Within r2SCAN+rVV10, Cs2TlSbCl6 in C2/m is found to have a density of 3.87 g/cm^3, an E_hull (compound itself excluded from the hull) of 25 meV atom⁻¹ and a cohesion energy of 3.11 eV atom⁻¹.
Within r²SCAN, sodium hexatitanate in C2/m is found to have a density of 3.51 g/cm^3, an E_hull (compound itself excluded from the hull) of -2 meV atom⁻¹ and a cohesion energy of 6.36 eV atom⁻¹.
Within r²SCAN, Cs2AgMnCl5 in Pmn2_1 is found to have a density of 3.50 g/cm^3, an E_hull (compound itself excluded from the hull) of 46 meV atom⁻¹ and a cohesion energy of 3.25 eV atom⁻¹.
cesium zirconium iodide in Fm-3m was studied in r2SCAN+rVV10, where its density equals 4.76 g/cm^3, its E_hull (compound itself excluded from the hull) equals -83 meV atom⁻¹ and its cohesion energy equals 3.28 eV atom⁻¹.
Within GGA-PBE, Nb3Ir in Pm-3n is found to have a density of 11.36 g/cm^3, an E_hull (compound itself excluded from the hull) of -165 meV atom⁻¹, a cohesion energy of 7.51 eV atom⁻¹ and a density of states at the Fermi energy of 0.66 per eV per atom. When it is measured, the density is 11.52 g/cm³.
Li4TiS4 in I222 (ISPIN = 1) was studied in r2SCAN+rVV10, where its density equals 1.93 g/cm^3 and its cohesion energy equals 4.12 eV atom⁻¹.
Within r²SCAN, pyrite copper disulfide is found to have a density of 4.38 g/cm^3, an E_hull (compound itself excluded from the hull) of 10 meV atom⁻¹, a cohesion energy of 3.45 eV atom⁻¹ and a density of states at the Fermi energy of 0.48 per eV per atom. Measurements on it find a density of 4.24 g/cm³ (pyrite type).
Within r²SCAN, Sr3Er4O9 in R3 is found to have a density of 7.13 g/cm^3 and an E_hull (compound itself excluded from the hull) of 57 meV atom⁻¹.
Ta9C3P2S3 in P3m1 was studied in r2SCAN+rVV10, where its density equals 11.90 g/cm^3, its E_hull (compound itself excluded from the hull) equals 58 meV atom⁻¹, its cohesion energy equals 7.63 eV atom⁻¹ and its density of states at the Fermi energy equals 0.26 per eV per atom.
Within r²SCAN, LuScNiSi2 in C2/m is found to have a density of 6.62 g/cm^3, an E_hull (compound itself excluded from the hull) of 15 meV atom⁻¹, a cohesion energy of 5.34 eV atom⁻¹ and a density of states at the Fermi energy of 0.41 per eV per atom.
SbSe2I7 in P2_1/m was studied in r2SCAN+D4, where its density equals 4.91 g/cm^3 and its E_hull (compound itself excluded from the hull) equals 82 meV atom⁻¹.
Within r²SCAN, gadolinium borate in P2_1/c is found to have a density of 5.91 g/cm^3, an E_hull (compound itself excluded from the hull) of 32 meV atom⁻¹ and a cohesion energy of 7.02 eV atom⁻¹.
Os3Ir2Cu3 in R3m was studied in r²SCAN, where its density equals 17.78 g/cm^3, its E_hull (compound itself excluded from the hull) equals 47 meV atom⁻¹, its cohesion energy equals 6.24 eV atom⁻¹ and its density of states at the Fermi energy equals 0.72 per eV per atom.
Na2CoF6 in P-31m was studied in r2SCAN+U, where its density equals 3.35 g/cm^3 and its E_hull (compound itself excluded from the hull) equals 30 meV atom⁻¹.
Mn6Ir2N in C2/m was studied in r²SCAN, where its density equals 10.36 g/cm^3, its E_hull (compound itself excluded from the hull) equals 35 meV atom⁻¹, its cohesion energy equals 4.68 eV atom⁻¹ and its density of states at the Fermi energy equals 0.45 per eV per atom.
Within GGA-PBE, ScAu2In in Fm-3m is found to have a density of 11.71 g/cm^3, an E_hull (compound itself excluded from the hull) of 8 meV atom⁻¹, a cohesion energy of 3.76 eV atom⁻¹ and a density of states at the Fermi energy of 0.47 per eV per atom.